Simulation summary

r2SCAN meta-GGA run on Cu15TaNb4S20 (space group P-42m), (001) surface, another cut (remark: may be polar) finished: surface energy = 0.62 J m-2
r2SCAN+rVV10 run on BiPb2Sr (space group #123), (101) surface (remark: perhaps lowered by a distortion) finished: surface energy = 0.59 J m-2
r2SCAN meta-GGA run on Sc3NiSi3 (space group C2/m), (20-1) surface, no spin finished: surface energy = 1.26 J m-2
DFT (PBEsol) run on Rh6Ca2B (space group #225), (211) surface finished: surface energy = 1.89 J m-2
r2SCAN meta-GGA run on Ga11ZnHf4 (space group #99), (113) surface finished: surface energy = 1.28 J m-2
r2SCAN+rVV10 run on As23Se2S24Br23 (space group #1), (20-1) surface finished: surface energy = 0.23 J m-2
r2SCAN+rVV10 run on AgCuGaBS4 (space group Pc), (100) surface finished: surface energy = 0.54 J m-2
r2SCAN meta-GGA run on In2TiO5 (indium titanate) (space group #62), (013) surface finished: surface energy = 1.09 J m-2
r2SCAN meta-GGA run on Sn8Cu2PdRhSb4 (space group #139), (105) surface (remark: perhaps lowered by a distortion) finished: surface energy = 0.35 J m-2
r2SCAN+rVV10 run on Fe2Ti2TeSe (space group P-4m2), (101) surface, no spin (remark: may be polar) finished: surface energy = 1.80 J m-2
r2SCAN+rVV10 run on AgBa8Li3Na4Te8F8 (space group #25), (100) surface finished: surface energy = 0.69 J m-2
r2SCAN+rVV10 run on In3Al7Sb10 (space group Cm), (130) surface finished: surface energy = 0.63 J m-2
r2SCAN+rVV10 run on Rb4AsBr3 (space group #4), (001) surface finished: surface energy = 0.15 J m-2
r2SCAN meta-GGA run on HgRb2H4 (space group #11), (101) surface finished: surface energy = 0.14 J m-2
r2SCAN+rVV10 run on MoTi2Te2S4 (space group #166), (0001) surface finished: surface energy = 0.16 J m-2
r2SCAN meta-GGA run on KNbTeO6 (space group P41), (110) surface finished: surface energy = 1.20 J m-2
r2SCAN meta-GGA run on ZnPt2Ti (space group #123), (101) surface finished: surface energy = 1.47 J m-2
r2SCAN meta-GGA run on TaZn2Sr4SbO10F2 (space group #8), (010) surface finished: surface energy = 1.21 J m-2
r2SCAN meta-GGA run on Zr12ZnAl3 (space group Im-3m), (110) surface finished: surface energy = 1.94 J m-2
r2SCAN meta-GGA run on PaSc2KS4 (space group #166), (0001) surface finished: surface energy = 0.60 J m-2
r2SCAN meta-GGA run on PbCa7O8 (space group #225), (211) surface finished: surface energy = 1.53 J m-2
r2SCAN meta-GGA run on BeNi4Ta (space group #129), (113) surface, NSP calculation finished: surface energy = 2.55 J m-2
r2SCAN meta-GGA run on rhombohedral BaTiO3 (space group R3m), (21-31) surface finished: surface energy = 1.21 J m-2
r2SCAN meta-GGA run on Pd9Co4Fe3V2 (space group #123), (001) surface finished: surface energy = 1.57 J m-2